Compound, Space group, Case, Method, Result
SrNi2Pt3, P6/mmm, (20-21) surface, RPBE, DFT (RPBE) adsorption energy for H* -0.78 eV; DFT (RPBE) adsorption energy for S* -2.04 eV; DFT-RPBE ΔΔE_ads(H − S) 1.26 eV
cubic copper zirconium sulfide CuZr4S8(1 0 0) surface, "F-43m, cubic", -, RPBE, DFT (RPBE) adsorption energy for H* 0.54 eV
orthorhombic erbium nickel telluride Er7Ni2Te2(0 1 1) surface, "Imm2, orthorhombic", -, RPBE, DFT (RPBE) adsorption energy for H* -0.67 eV
rhombohedral Mg3TeO6(01-12) surface, "R-3, rhombohedral", -, RPBE, DFT (RPBE) adsorption energy for H* -0.37 eV